First-principles data

cubic CsPbI3 by PBE -> mass per unit volume 4.593 g cm⁻³, average nearest-neighbor distance 3.458 Å, unit-cell parameter a 6.387 Å, mean I-site bond distance (CN = 2) 3.194 Å [measured: a = 6.289 Å (cubic perovskite)]
Mg2CdZnO4 (Cm) by LDA (remark: doubtful: it includes the strain energy of another functional's geometry) -> relative energy vs. P4/mmm ordering -38.87 meV/atom
TiWCo4 (F-43m), -3% [110] uniaxial strain by EAM (force field) -> mean atomic volume 12.8 Å^3/atom
MnPtTe2 (Pmma), +2% uniaxial strain along [100] by PBEsol -> mean atomic volume 20.8 Å^3/atom